Simulation summary

[DFT (r2SCAN)] Ga-II in I-43d, under uniaxial strain of +1.6% in the [111] direction, other dimensions fixed: density of states within about 0.2 eV of the Fermi level = 0.382 states/eV per atom, energy relative to the unstrained cell = 0.623 meV/atom, uniaxial stress, positive in tension = 1.333 GPa
[SevenNet-0 (machine-learned potential)] InAlSb2 in P3m1, -1.2% biaxial strain in the (0001) plane (remark: without LO-TO splitting): highest zone-center phonon frequency = 278 cm-1
[GFN1-xTB (tight binding)] hexagonal close-packed Sn, at p = 1.5 GPa: lowest optical phonon at the zone centre (negative if imaginary) = 92.91 cm⁻¹
[DFT (r2SCAN)] Fe2CoPt in Amm2, ε_[001] = +3%, uniaxial: density of states within about 0.4 eV of the Fermi level = 0.697 states/eV per atom, spin polarisation near the Fermi level = -64.94 %, largest spin moment on one atom = 3.200 μB
[RPBE] YNbO4 in P2/c, biaxially strained by -2% in the (010) plane: calculated band gap = 3.34 eV; vs observed: unstrained YNbO4 (C2/c): optical gap 4.3 eV (luminescence excitation spectrum)
[Stillinger-Weber (force field)] CdZn3S2Te2 in Cmm2, +1% biaxial strain in the (010) plane: volume = 25.6 Å³/atom
[DFT (LDA)] Sn3PbSe2Te2 in I4/mmm, biaxially strained by -1.5% in the (001) plane: energy relative to the unstrained cell = 7.078 meV/atom, mean in-plane stress, positive in tension = -2.602 GPa
[DFT-PBE] Er2Cr2Al in C2/c: volume = 21.1 Å³/atom
[hybrid DFT (HSE06)] AlBAs2, 2D slab, at the lattice parameters of AlBP2: electron affinity = 3.22 eV
[MACE-MPA-0 (machine-learned potential)] MgAs2O6 in P4_2/mnm: formation energy = -1.65 eV/atom
[DFT-PBE] TaNbO5 in P2_1/m: shortest distance from Nb to its first shell of neighbours = 1.793 Å, longest distance from Nb to its first shell of neighbours = 2.224 Å
[DFT (r2SCAN)] PbGe2Te3 in Immm: volume = 29.4 Å³/atom
[DFT (LDA)] ordered In0.75Sc0.25N in P3m1: calculated smallest direct gap = 0.676 eV
[DFT (r2SCAN)] B1 SrS: hole mass (harmonic mean over directions) = 0.561 m_e, melting point = 2652 K; vs observed: melting point 2227 °C, or 2500 K (cubic)
[PBE0] zinc-blende CdTe, ε_[110] = -1.2%, uniaxial: calculated smallest direct gap = 1.931 eV; vs observed: unstrained CdTe (zinc blende, F-43m): band gap 1.5 eV
[PBE+D3(BJ)] Re2SSe3 in P-3m1: elastic constant C33 = 71.09 GPa, elastic constant C44 = 22.11 GPa
[r2SCAN+rVV10] NiPSe3 in R3, +0.75% biaxial strain in the (0001) plane: lattice constant a = 6.186 Å, lattice constant c = 19.60 Å, density = 5.010 g/cm³, mean distance to the nearest neighbour = 2.275 Å, shortest distance from Ni to its first shell of neighbours = 2.564 Å, longest distance from Ni to its first shell of neighbours = 2.566 Å
[DFT-PBEsol] HfSnSe4, 2D slab: lattice constant a = 3.706 Å, lattice constant b = 6.648 Å, mean distance to the nearest neighbour = 2.673 Å, height between the outermost atoms = 3.175 Å
[vdW-DF] InBN2 in P-6m2 (remark: doubtful: it relaxed to a cell whose proportions differ from the given one's by over 8%): formation energy = 1.02 eV/atom
[DFT-PBE] NbW2Mo2 in Cm: density of states within about 0.2 eV of the Fermi level = 0.467 states/eV per atom
[DFT-PBE] ordered BaZr0.5Ti0.5O3 in Fm-3m: formation energy = -3.18 eV/atom
[DFT-PBE] ordered HgSe0.5Te0.5 in P3m1: formation energy = -0.15 eV/atom
[PBE+U] CsCrF4 in P-62m: net magnetic moment = 0.17 μB/atom
[DFT-PBEsol] In6AlP5As2 in R3m: formation energy = -0.23 eV/atom